Computed values

- PdAu2Sn4 in C2/m, No. 12: hybrid DFT (HSE06) (remark: doubtful: it includes the strain energy of another functional's geometry) formation energy -0.27 eV/atom
- ZrTaAlC in P63mc, No. 186: r²SCAN+SOC (remark: doubtful: it includes the strain energy of another functional's geometry) formation energy -0.71 eV/atom
- Sc5ZrRh6 in Cmmm, No. 65: hybrid DFT (HSE06) (remark: doubtful: it includes the strain energy of another functional's geometry) formation energy -1.21 eV/atom
- Sr3Pd2Ge4 in C2/m, No. 12: DFT (r2SCAN) formation energy -0.76 eV/atom
- BaPt3 in R-3m, No. 166: DFT (LDA) (remark: doubtful: it includes the strain energy of another functional's geometry) formation energy -0.54 eV/atom
- Nb2Co2GaAs in I-42d, No. 122: GAM (remark: doubtful: it includes the strain energy of another functional's geometry) formation energy -0.03 eV/atom
- Sc3Zn2In in P4/mmm, No. 123: TM (remark: doubtful: it includes the strain energy of another functional's geometry) formation energy -0.42 eV/atom
- CaScHf2N4 in Imma, No. 74: DFT (LDA) (remark: doubtful: it includes the strain energy of another functional's geometry) formation energy -2.38 eV/atom
- Y2GeO5 in C2/c, No. 15: r²SCAN+rVV10 formation energy -3.23 eV/atom
- Ga6Te5Se in Cm, sheet, 1 layer: MACE-MPA-0+D3(BJ) (machine-learned potential) formation energy -0.28 eV/atom
- YAuAl in Pnma, No. 62: MACE-MPA-0 (machine-learned potential) formation energy -0.81 eV/atom
- Rh3Cu2Ag2 in Cmcm, No. 63: DFT-PBEsol formation energy 0.16 eV/atom
- In4Ga4As3Sb5 in Cm, No. 8: optB86b-vdW (remark: doubtful: it includes the strain energy of another functional's geometry) formation energy -0.12 eV/atom
- LaYMg2Cd4 in P4/mmm, No. 123: r²SCAN+D3(BJ) formation energy -0.36 eV/atom
- InAl4Sb5 in I-4m2, No. 119: revTPSS (remark: doubtful: it includes the strain energy of another functional's geometry) formation energy -0.07 eV/atom
- Pb3CdSnTe5 in Cm: hybrid DFT (HSE06) formation energy -0.41 eV/atom
- Y3IrNi2Al3 in P-62m, No. 189: PET-OMat-S (machine-learned potential) formation energy -0.70 eV/atom
- MgRuO4 in P2/c, No. 13: BEEF-vdW (remark: doubtful: it includes the strain energy of another functional's geometry) formation energy -1.48 eV/atom
- Pd6Pt2ZnCd3 in I4mm: r²SCAN+SOC formation energy -0.31 eV/atom
- CoPd in P-3m1, No. 164: PET-OMat-S (machine-learned potential) formation energy 0.07 eV/atom
- RbMgRhCl6 in P312, No. 149: SevenNet-0 (machine-learned potential) formation energy -1.45 eV/atom
- InGaAl2B2As6 in Pm, No. 6: DFT-PBEsol formation energy -0.06 eV/atom
- Mg12Zn2In3Ga in P-6: vdW-DF-C09 (remark: doubtful: it includes the strain energy of another functional's geometry) formation energy -0.11 eV/atom
- Pd2NiTe2 in Ibam: r²SCAN+rVV10 formation energy -0.31 eV/atom
- HfW3Pd4Si4 in Pm: DFT-PBEsol formation energy -0.47 eV/atom
- Ru7Ir3 in P-6m2, No. 187: rev-vdW-DF2 (remark: doubtful: it includes the strain energy of another functional's geometry) formation energy 0.00 eV/atom
- ZrNbSe4 in P2/m, No. 10, 2D slab, 1 ML: MACE-MPA-0 (machine-learned potential) (remark: doubtful: it includes the strain energy of another functional's geometry) formation energy -1.04 eV/atom
- Hg2ZnTe3 in Cc, No. 9: N12 (remark: doubtful: it includes the strain energy of another functional's geometry) formation energy -0.23 eV/atom
- KCuCl2 in R-3m: DFT (r2SCAN) formation energy -1.36 eV/atom
- VMnGa in I4mm, No. 107: DFT (r2SCAN) formation energy -0.12 eV/atom
- W7Co6 in R-3m, No. 166: DFT-PBEsol formation energy -0.08 eV/atom
- Ti7WO16 in P1, No. 1: DFT-PBEsol (remark: doubtful) formation energy -2.97 eV/atom